Simulation summary

| formula | symmetry | system | theory | remark | result |
|---|---|---|---|---|---|
| 2×1-reconstructed (100) face of silicon with each row consisting of identically oriented OH–Si–Si–H dimers | - | band of the Si-O stretch of O bonded to Hf and Si (mixed with the symmetric Hf-O stretch of O bonded to Hf and Si; the higher in wavenumber of 2 such; one mode per cell) at the reacting site after the step O-H* + O-HfCl3* → (O)2HfCl2* + HCl (earlier: HfCl4 binds at O-H and loses Cl as HCl), A_cell = 1.2 nm² | r2SCAN+rVV10 | the product may have lower forms | harmonic vibrational frequency 943 cm⁻¹; ν̃_harm with H replaced by ²H 943 cm⁻¹ |
| hexagonal La2O3 | - | zirconium–hydrogen complex (Zr(La)–H(i)), charge 0, C1 but nearly Cs symmetry, local vibrational mode: the 3rd highest of 5 | DFT-r2SCAN | the structure may be metastable in r2SCAN | harmonic frequency 818 cm⁻¹; ω_harm (70-site cell, 1 k-point) 806 cm⁻¹; harmonic wavenumber with deuterium substituted for the hydrogen atom of the defect 621 cm⁻¹ |
| monoclinic HfO2 | #14 | lanthanum–hydrogen complex (La(Hf)–H(i)), charge -2, C1 symmetry, local vibrational mode: the highest of 3 | RPBE at r2SCAN's lattice | - | ω_harm (96-site cell, 1 k-point) 1336 cm⁻¹ |
| alpha-GaN | - | beryllium–vacancy complex (Be(Ga)–V(N)), charge 0, C3v symmetry, local vibrational mode: the highest of 3, 2-fold degenerate | RPBE at r2SCAN's lattice | may lie within the host's longitudinal optical band | harmonic frequency 809 cm⁻¹ |
| Q³ α-cristobalite SiO2(101) surface (4.9 SiOH nm⁻²) | - | band of the O-H stretch of weakly hydrogen-bonded OH bonded to Si (one mode per cell) at the reacting site after the step O-HfCl3* + glycol → O-HfCl2(OCH2CH2OH)* + HCl (earlier: HfCl4 binds at O-H and loses Cl as HCl), A_cell = 1.6 nm² | rev-vdW-DF2 | such values missed their lab check in r2SCAN+rVV10; the product may have lower forms | harmonic vibrational frequency 3607 cm⁻¹ |
| bare (111)-oriented Ir | - | band of the C-C stretch of CH3 bonded to C (2 modes per cell) at the reacting site before the step ZnEt* → Zn* + Et* (earlier: ZnEt2 dissociates at its bond to Et), A_cell = 1.0 nm² | rev-vdW-DF2 | such values missed their lab check in r2SCAN+rVV10 | mean harmonic wavenumber weighted by IR intensity 987 cm⁻¹ |
| bare (111)-oriented Cu | - | band of the symmetric Cu-O stretch of O bonded to three Cu (one mode per cell) at the reacting site after the step MoO2Cl2 → MoOCl2* + O*, A_cell = 0.9 nm² | rev-vdW-DF2 | such values missed their lab check in r2SCAN+rVV10; the product may have lower forms | harmonic vibrational frequency 498 cm⁻¹ |
| zinc-blende InP | - | native phosphorus interstitial, charge -1, C2 symmetry, local vibrational mode: the 4th highest of 4 found about its light atoms, in a phonon gap | DFT-r2SCAN | its lab check passed, but had no case like this; may depend on the cell's size and k-points | harmonic frequency 234 cm⁻¹ |